- SnSiO$_{4}$ (100) [P$\bar{4}$2$_{1}$m, No. 113], 6.7 Å thick: DFT (PBEsol) surface energy 1.1 J/m²
- CdZnTe$_{2}$ (cadmium zinc telluride) [P3m1, No. 156], (11$\bar{2}$0) facet, 9.0 Å thick: DFT (PBE) surface energy 0.2 J/m²
- Li2AgAlN2 [Pmn21], (100) surface, 9.7 Å film: DFT-LDA (remark: doubtful: it includes the strain energy of another functional's geometry) surface energy 0.6 J/m²
- Tl$_{2}$Ag$_{2}$AsCl (100) [Pmn2$_{1}$, No. 31], 9.2 Å thick: DFT (PBE) surface energy 0.2 J/m²
- CdHgTe2 [P3m1], (11-20) surface, 11.7 Å film: PW91 (remark: doubtful: it includes the strain energy of another functional's geometry) surface energy 0.1 J/m²
- CsCNS (100) [Pnma, No. 62], 8.2 Å thick: TPSS (remark: doubtful: it includes the strain energy of another functional's geometry) surface energy 0.0 J/m²
- TiWO$_{5}$ (titanium tungsten oxide) [Pmn2$_{1}$, No. 31], (100) facet, 3.8 Å thick: DFT (PBEsol) surface energy 0.5 J/m²
- CuZrSiAs (100) [P4/nmm, No. 129], 3.6 Å thick: r2SCAN meta-GGA (remark: doubtful: it includes the strain energy of another functional's geometry) surface energy 1.5 J/m²